| compound | symmetry | method | remark | ΔE<sub>mix</sub> vs. I4mm SnGe<sub>4</sub>Se<sub>3</sub>Te<sub>2</sub> and I4mm SnGe<sub>4</sub>S<sub>3</sub>Te<sub>2</sub> [meV per atom] |
|---|---|---|---|---|
| ordered Sn<sub>0.2</sub>Ge<sub>0.8</sub>Se<sub>0.5</sub>S<sub>0.1</sub>Te<sub>0.4</sub> | Amm2, #38 | r2SCAN meta-GGA | doubtful: the cell and its end members may not have kept one structure | -4.396 |
| Sn2Ge8Se3S3Te4 | Amm2 | r2SCAN meta-GGA | doubtful: the cell and its end members may not have kept one structure | 2.787 |